{"compound": "a-InGaO (In:Ga = 3:1)", "system": "O atom (bonded to 2 In and 1 Ga; 2.86 Å from the defect) at an O vacancy holding one H (charge +1; as H on metal; the missing O was bonded to 1 In and 2 Ga; nearest metals Ga at 2.1 Å, In at 2.3 Å, Ga at 2.7 Å, Ga at 3.3 Å and In at 3.5 Å)", "method": "HSE06 on r²SCAN geometries", "remark": "such values missed their lab check; a learned potential made the glass", "quadrupole coupling C_Q of ¹⁷O [MHz]": 5.13}